compound, functional, remark, result
cyclo[C(CH(CH3)2)CH2CH2C(CH3)CHCH]* → cyclo[C(CH(CH3)2)CHCH2C(CH3)CHCH]* + H* on Ru(10-11), harmonic transition-state theory on optB88-vdW//rev-vdW-DF2, the same calculation in rev-vdW-DF2 missed its lab check on barriers, "log10 of the forward rate constant in s⁻¹ (200 °C) 13.0; log10 of the forward rate constant in s⁻¹ (300 °C) 13.1; log10 of the forward rate constant in s⁻¹ (400 °C) 13.1; log10 of the backward rate constant in s⁻¹ (300 °C, per site at unit coverages) 6.8; log10 of the reaction probability per collision from the gas (300 °C) 0.0"
elementary step CH2CH(CH)O* + * → CH2CH(C)O* + H* on Mo(111), harmonic transition-state theory on optB88-vdW//rev-vdW-DF2, the same calculation in rev-vdW-DF2 missed its lab check on barriers, "log10 of the forward rate constant in s⁻¹ (200 °C) 10.3; log10 of the forward rate constant in s⁻¹ (300 °C) 10.8; log10 of the forward rate constant in s⁻¹ (400 °C) 11.1; log10 of the backward rate constant in s⁻¹ (300 °C, per site at unit coverages) 4.2"